Computed values

r2SCAN+rVV10 run on UO2I in Cmcm, no. 63 finished: effective mass of electrons along the crystallographic a axis = 14 mₑ, electron m* (∥ c) = 15 mₑ, electron effective mass along the b axis = 26 mₑ
r2SCAN+rVV10 run on Ag(NO3)2 in C2/c finished: electron effective mass along the b axis = 1.1 mₑ, effective electron mass at 8° to the c direction = 1.4 mₑ, electron eff. mass (8° off the (100) normal) = 7.2 mₑ
r2SCAN+rVV10 run on Cd4MnTe5 in I-4, no. 82 finished: mn* parallel to the (001) plane = 0.16 mₑ, electron m* (∥ c) = 0.17 mₑ
r2SCAN run on Cu2MgSiTeSe3 in Cm finished: effective electron mass at 13° to the c direction = 0.17 mₑ, electron effective mass along the b axis = 0.18 mₑ, electron eff. mass (13° off the (100) normal) = 0.20 mₑ
r2SCAN run on gamma-MgH2 in Pbcn finished: electron m* (∥ c) = 0.36 mₑ, effective mass of electrons along the crystallographic a axis = 0.56 mₑ, electron effective mass along the b axis = 0.93 mₑ
r2SCAN+U run on KFeAsF6 in C2 finished: electron effective mass along the b axis = 1.8 mₑ, electron m* (∥ c) = 2.0 mₑ, effective mass of electrons along the crystallographic a axis = 3.1 mₑ
r2SCAN+rVV10 run on GeSb2Te4 in R3m finished: mn* parallel to the (001) plane = 0.23 mₑ, electron m* (∥ c) = 0.89 mₑ
r2SCAN+U run on Sr4TiMo3O12 in P2/m, no. 10 finished: effective mass of electrons in the [101] direction = 0.42 mₑ, electron effective mass along the b axis = 3.4 mₑ